We ran LDA on Au6 Bi2 Ge1 [P$\bar{3}$m1, trigonal] (remark: doubtful: it includes the strain energy of another functional's geometry) and found that its formation energy is 0.03 eV per atom.
When rock-salt CeN is calculated with r²SCAN (remark: doubtful), the density of states within about 0.2 eV of the Fermi level is 1.176 states/eV per atom.
When the (001) surface of Rh1 Ta1 [P2/m, monoclinic] (4.5-Å-thick slab) is calculated with r²SCAN+SOC, the density of states within about 0.2 eV of the Fermi level is 1.160 states/eV per atom.
We ran GGA-PBEsol on Co6 Fe4 Ni5 Pd1 [P1, triclinic] and found that its formation energy is 0.04 eV per atom.
We ran rev-vdW-DF2 on a silver-for-zinc substitution (11-fold site) in La1 Pt4 Zn6 [P$\bar{6}$m2, hexagonal] (1/18 substitution) and found that its density of states within about 0.4 eV of the Fermi level is 0.368 states/eV per atom.
When the neutral hydrogen interstitial in In3 Mg2 Ni3 [P6$_3$/mcm, hexagonal] (32-site supercell, all Δμ = 0 relative to the elemental phases) is calculated with MACE-MPA-0 (machine-learned potential), the formation energy is -0.11 eV.
When an atomically thin sheet of Ag2 Cl6 Te1 [R$\bar{3}$, rhombohedral] (layer count 2) is calculated with HSE06+D3(BJ), the ionization energy is 7.77 eV.
When the (001) surface of Co1 P1 Se1 [P2$_1$3, cubic] (8.3-Å-thick slab) is calculated with r²SCAN, the electron affinity is 4.86 eV.
We ran GGA-PBEsol on the (110) surface of Ge3 Si3 V1 W2 [I4mm, tetragonal] (6.8-Å-thick slab) and found that its surface energy is 2.19 J/m².
We ran LDA on Cu1 La1 Ni1 Y1 [Amm2, orthorhombic] (remark: doubtful: it includes the strain energy of another functional's geometry) and found that its formation energy is -0.21 eV per atom.
When the (110) surface of Al1 Ni1 Rh2 [Fm$\bar{3}$m, cubic] (8.3-Å-thick slab) is calculated with HSE, the calculated band gap is 0.00 eV.
We ran PET-OMat-S (machine-learned potential) on Hf substituting for V in V2NbMoS8 [Imm2] (1 in 4) (remark: doubtful: it includes the strain energy of another functional's geometry) and found that its substitution energy is -0.92 eV.
We ran r²SCAN+D3(BJ) on the (100) surface of LaIrAl3 [I4mm] (10.7 Å film) and found that its calculated band gap is 0.00 eV.
We ran r²SCAN on a neutral yttrium monovacancy in La2 Mg1 Y1 [C2/m, monoclinic] (32-atom supercell) and found that its density of states within about 0.4 eV of the Fermi level is 1.243 states/eV per atom.
We ran HISS on Pd2AuBi [Fm-3m] and found that its calculated band gap is 0.00 eV.
When Hg substituting for Al (site 2 of 3) in La2PtCu3Al4 [C222] (1 in 12) is calculated with HSE, the density of states within about 0.4 eV of the Fermi level is 0.519 states/eV per atom.
When the (0001) surface of Al4 Cu2 Fe1 [R$\bar{3}$m, rhombohedral] (13.2-Å-thick slab) is calculated with r²SCAN, the magnetic moment is 0.14 μB per atom.
When Be2 Ca1 P2 [P$\bar{3}$m1, trigonal] is calculated with r²SCAN, the formation energy is -0.85 eV per atom.
We ran r²SCAN on the (11-20) surface of SrMgZn2Ge2 [P-3m1] (6.4 Å film) and found that its work function is 4.08 eV.
When a neutral titanium monovacancy in Ge1 N1 Ti2 [R$\bar{3}$m, rhombohedral] (28-site supercell, all Δμ = 0 relative to the elemental phases) is calculated with r²SCAN+rVV10, the formation energy is 2.03 eV.
We ran r²SCAN on C2 Ca1 Ru2 [I4/mmm, tetragonal] and found that its density of states within about 0.4 eV of the Fermi level is 0.375 states/eV per atom.
We ran EV93 on the (10$\bar{1}$0) surface of Fe5 Si1 [P$\bar{3}$m1, trigonal] (13.6-Å-thick slab) and found that its work function is 3.68 eV.
We ran GGA-PBEsol on ordered Sn$_{0.5}$Si$_{3.5}$Ge$_3$C [Imm2, orthorhombic] and found that its density of states within about 0.4 eV of the Fermi level is 0.231 states/eV per atom.
When neutral nitrogen on the germanium site in Ge1 N2 Zr3 [P6$_3$/mmc, hexagonal] (36-atom supercell) is calculated with HISS, the density of states within about 0.4 eV of the Fermi level is 0.303 states/eV per atom.
We ran r²SCAN on the (010) surface of Mg2HfZr3N6 [C2/m] (14.3 Å film) and found that its surface energy is 2.49 J/m².
We ran LDA on the (11$\bar{2}$0) surface of ordered BaS$_{0.25}$Se$_{0.75}$ [R$\bar{3}$m, rhombohedral] (11.5-Å-thick slab) and found that its electron affinity is 2.05 eV.
We ran GGA-PBEsol on the (110) surface of Sc5PtAu4 [P4/mmm] (7.1 Å film) and found that its work function is 3.63 eV.
We ran r²SCAN+SOC on the (001) surface of CaLa4N4 [I4/m] (5.3 Å film) (remark: doubtful: it includes the strain energy of another functional's geometry) and found that its surface energy is 0.39 J/m².
We ran WC on the (001) surface of As1 Pd1 S1 [P2$_1$3, cubic] (11.8-Å-thick slab) (remark: doubtful: it includes the strain energy of another functional's geometry) and found that its surface energy is 0.63 J/m².
We ran r²SCAN on a neutral Mg-on-Ge antisite in MgAg2GeTe4 [I-42m] (32-atom cell) and found that its mean outward shift of the defect site's first shell of neighbours is 0.129 Å and its largest shift of a host atom is 0.208 Å.
We ran GGA-PBEsol on the (110) surface of Co4 Cu1 Ga5 [P4/mmm, tetragonal] (4.0-Å-thick slab) and found that its magnetic moment is 0.33 μB per atom.
We ran GGA-PBEsol on WCr2 [P63/mmc] and found that its lowest optical phonon at the zone centre (negative if imaginary) is 67.56 cm⁻¹.